{"formula": "Al2GaAgSc4", "sg": "#166", "xc": "r2SCAN", "Ga 4p electron count per atom (filled states)": 2.5, "Ga 4p-band center vs. EF (occupied states) [eV]": -2.68, "Al 3p electron count per atom (filled states)": 2.6, "Al 3p-band center vs. EF (occupied states) [eV]": -2.32}
{"formula": "CoIr2", "sg": "Pnma", "xc": "r2SCAN", "Co 3d electron count per atom (filled states)": 7.7, "Co 3d-band center vs. EF (occupied states) [eV]": -2.66, "Ir 5d electron count per atom (filled states)": 7.9, "Ir 5d-band center vs. EF (occupied states) [eV]": -3.77}
{"formula": "antiferrodistortive strontium titanate", "xc": "r2SCAN", "Ti 3d electron count per atom (filled states)": 2.0, "occupied Ti 3d band centre relative to the VBM [eV]": -3.35, "O 2p electron count per atom (filled states)": 5.1, "occupied O 2p band centre relative to the VBM [eV]": -2.26}
{"formula": "GaRu3Ge2", "sg": "#123", "xc": "r2SCAN", "Ge 4s electron count per atom (filled states)": 1.2, "Ge 4s-band center vs. EF (occupied states) [eV]": -9.80, "Ge 4p electron count per atom (filled states)": 2.5, "Ge 4p-band center vs. EF (occupied states) [eV]": -4.69}
{"formula": "Ta6ScCl18", "sg": "#148", "xc": "r2SCAN", "Sc 3d electron count per atom (filled states)": 1.4, "Ta 5d electron count per atom (filled states)": 3.5, "occupied Ta 5d band centre relative to the VBM [eV]": -3.43, "Cl 3p electron count per atom (filled states)": 5.3, "occupied Cl 3p band centre relative to the VBM [eV]": -4.68}
{"formula": "Bi2Ni3S2", "sg": "#166", "xc": "r2SCAN", "Ni 3d electron count per atom (filled states)": 8.9, "Ni 3d-band center vs. EF (occupied states) [eV]": -2.22, "Bi 6s electron count per atom (filled states)": 1.9, "Bi 6s-band center vs. EF (occupied states) [eV]": -11.52, "Bi 6p electron count per atom (filled states)": 3.1, "Bi 6p-band center vs. EF (occupied states) [eV]": -3.88}
{"formula": "LiMnSnS4", "sg": "Imma", "xc": "r2SCAN", "Mn 3d electron count per atom (filled states)": 5.2, "occupied Mn 3d band centre relative to the VBM [eV]": -3.31, "Sn 5s electron count per atom (filled states)": 1.2, "occupied Sn 5s band centre relative to the VBM [eV]": -8.42, "Sn 5p electron count per atom (filled states)": 2.0, "S 3p electron count per atom (filled states)": 4.8}
{"formula": "CdPbSrO2Br2", "sg": "#8", "xc": "r2SCAN", "O 2p electron count per atom (filled states)": 5.2, "occupied O 2p band centre relative to the VBM [eV]": -1.85, "Br 4p electron count per atom (filled states)": 5.7, "occupied Br 4p band centre relative to the VBM [eV]": -2.17}
{"formula": "CsTcS2O8", "sg": "#147", "xc": "r2SCAN", "Cs 5p electron count per atom (filled states)": 6.0, "occupied Cs 5p band centre relative to the VBM [eV]": -8.39, "Tc 4d electron count per atom (filled states)": 5.0, "occupied Tc 4d band centre relative to the VBM [eV]": -2.69, "S 3p electron count per atom (filled states)": 1.2, "occupied S 3p band centre relative to the VBM [eV]": -9.13}
{"formula": "C20H6F12O12S4", "sg": "#2", "xc": "r²SCAN+rVV10", "C 2p electron count per atom (filled states)": 2.4, "occupied C 2p band centre relative to the VBM [eV]": -5.71, "H 1s electron count per atom (filled states)": 0.7, "occupied H 1s band centre relative to the VBM [eV]": -5.83, "O 2p electron count per atom (filled states)": 4.5, "occupied O 2p band centre relative to the VBM [eV]": -4.89}
{"formula": "Al3TlK2F12", "sg": "#166", "xc": "r2SCAN", "Al 3p electron count per atom (filled states)": 0.5, "occupied Al 3p band centre relative to the VBM [eV]": -5.40, "F 2p electron count per atom (filled states)": 5.7, "occupied F 2p band centre relative to the VBM [eV]": -3.76}
{"formula": "InFeTa6", "sg": "#200", "xc": "r2SCAN", "Ta 5d electron count per atom (filled states)": 4.1, "Ta 5d-band center vs. EF (occupied states) [eV]": -2.09, "Fe 3d electron count per atom (filled states)": 6.6, "Fe 3d-band center vs. EF (occupied states) [eV]": -2.51, "In 5s electron count per atom (filled states)": 1.0, "In 5s-band center vs. EF (occupied states) [eV]": -7.19}
{"formula": "Bi8Pt3Sr4", "sg": "#115", "xc": "r²SCAN+rVV10", "Pt 5d electron count per atom (filled states)": 9.2, "Pt 5d-band center vs. EF (occupied states) [eV]": -3.28, "Bi 6s electron count per atom (filled states)": 1.8, "Bi 6s-band center vs. EF (occupied states) [eV]": -10.88, "Bi 6p electron count per atom (filled states)": 3.6, "Bi 6p-band center vs. EF (occupied states) [eV]": -2.36}
{"formula": "Cu4MnS4", "sg": "I-42m", "xc": "r2SCAN", "Cu 3d electron count per atom (filled states)": 9.6, "Cu 3d-band center vs. EF (occupied states) [eV]": -2.47, "Mn 3d electron count per atom (filled states)": 5.5, "Mn 3d-band center vs. EF (occupied states) [eV]": -2.95, "S 3p electron count per atom (filled states)": 4.9, "S 3p-band center vs. EF (occupied states) [eV]": -4.15}
{"formula": "SnRh3Sc2", "sg": "#164", "xc": "r2SCAN", "Sn 5p electron count per atom (filled states)": 2.9, "Sn 5p-band center vs. EF (occupied states) [eV]": -4.06}
{"formula": "C32H30O8S2", "sg": "#2", "xc": "r²SCAN+rVV10", "S 3p electron count per atom (filled states)": 4.0, "occupied S 3p band centre relative to the VBM [eV]": -3.26}
{"formula": "HoSmNCl3", "sg": "#12", "xc": "r²SCAN+rVV10", "Cl 3p electron count per atom (filled states)": 5.4, "occupied Cl 3p band centre relative to the VBM [eV]": -3.49}
{"formula": "ZrFe4Ga8", "sg": "I4/mmm", "xc": "r2SCAN", "Ga 4p electron count per atom (filled states)": 2.3, "Ga 4p-band center vs. EF (occupied states) [eV]": -4.28}
{"formula": "ZnBi3Ba4O12", "sg": "#229", "xc": "r2SCAN", "Zn 3d electron count per atom (filled states)": 9.9, "Zn 3d-band center vs. EF (occupied states) [eV]": -5.84, "O 2p electron count per atom (filled states)": 5.1, "O 2p-band center vs. EF (occupied states) [eV]": -3.11}
{"formula": "AlMgLiH6", "sg": "#102", "xc": "r2SCAN", "Al 3p electron count per atom (filled states)": 2.0, "occupied Al 3p band centre relative to the VBM [eV]": -2.95, "H 1s electron count per atom (filled states)": 1.4, "occupied H 1s band centre relative to the VBM [eV]": -2.13}
{"formula": "YCrB2O6", "sg": "#148", "xc": "r²SCAN+U", "O 2p electron count per atom (filled states)": 4.9, "occupied O 2p band centre relative to the VBM [eV]": -3.59}
{"formula": "BaSr3Zn2", "sg": "P4mm", "xc": "r2SCAN", "Ba 5p electron count per atom (filled states)": 6.0, "Ba 5p-band center vs. EF (occupied states) [eV]": -14.29, "Zn 3d electron count per atom (filled states)": 10, "Zn 3d-band center vs. EF (occupied states) [eV]": -7.10}
{"formula": "Ba5P3H", "sg": "#193", "xc": "r²SCAN+rVV10", "Ba 5p electron count per atom (filled states)": 6.0, "occupied Ba 5p band centre relative to the VBM [eV]": -13.50, "P 3p electron count per atom (filled states)": 4.9, "occupied P 3p band centre relative to the VBM [eV]": -1.27, "H 1s electron count per atom (filled states)": 1.6, "occupied H 1s band centre relative to the VBM [eV]": -3.28}
{"formula": "Ce2CN3Cl", "sg": "#65", "xc": "r2SCAN", "Ce 5d electron count per atom (filled states)": 1.4, "occupied Ce 5d band centre relative to the VBM [eV]": -4.44, "Ce 4f electron count per atom (filled states)": 1.2, "occupied Ce 4f band centre relative to the VBM [eV]": -0.63, "C 2p electron count per atom (filled states)": 1.9, "occupied C 2p band centre relative to the VBM [eV]": -7.59}
{"formula": "GdBrF2", "sg": "#166", "xc": "r²SCAN+rVV10", "F 2p electron count per atom (filled states)": 5.5, "occupied F 2p band centre relative to the VBM [eV]": -4.38}
{"formula": "AlGa2Y", "sg": "#123", "xc": "r2SCAN", "Y 4d electron count per atom (filled states)": 2.6, "Y 4d-band center vs. EF (occupied states) [eV]": -2.62, "Ga 4s electron count per atom (filled states)": 1.1, "Ga 4s-band center vs. EF (occupied states) [eV]": -6.28, "Ga 4p electron count per atom (filled states)": 2.0, "Ga 4p-band center vs. EF (occupied states) [eV]": -3.17}
{"formula": "Rh5InAl4", "sg": "P4/mmm", "xc": "r2SCAN", "Al 3p electron count per atom (filled states)": 2.0, "Al 3p-band center vs. EF (occupied states) [eV]": -4.58}
{"formula": "MnCo6As4", "sg": "P-6m2", "xc": "r2SCAN", "As 4p electron count per atom (filled states)": 3.8, "As 4p-band center vs. EF (occupied states) [eV]": -5.25}
{"formula": "Y2MgPtO6", "sg": "R3", "xc": "r2SCAN", "Y 4d electron count per atom (filled states)": 1.2, "occupied Y 4d band centre relative to the VBM [eV]": -3.52, "Pt 5d electron count per atom (filled states)": 7.6, "occupied Pt 5d band centre relative to the VBM [eV]": -3.65, "O 2p electron count per atom (filled states)": 5.0, "occupied O 2p band centre relative to the VBM [eV]": -3.06}
{"formula": "C6H16Cl4N2O4Pd", "sg": "#2", "xc": "r²SCAN+rVV10", "N 2p electron count per atom (filled states)": 3.9, "occupied N 2p band centre relative to the VBM [eV]": -8.09, "H 1s electron count per atom (filled states)": 0.6, "occupied H 1s band centre relative to the VBM [eV]": -6.31, "Pd 4d electron count per atom (filled states)": 8.8, "occupied Pd 4d band centre relative to the VBM [eV]": -1.29}
{"formula": "RuLaSi3", "sg": "#107", "xc": "r2SCAN", "Si 3p electron count per atom (filled states)": 2.6, "Si 3p-band center vs. EF (occupied states) [eV]": -3.56}
{"formula": "Au2K4SbAs", "sg": "#38", "xc": "r²SCAN+rVV10", "K 3p electron count per atom (filled states)": 6.0, "occupied K 3p band centre relative to the VBM [eV]": -14.73, "Au 5d electron count per atom (filled states)": 9.8, "occupied Au 5d band centre relative to the VBM [eV]": -3.77, "Sb 5s electron count per atom (filled states)": 1.7, "occupied Sb 5s band centre relative to the VBM [eV]": -8.57}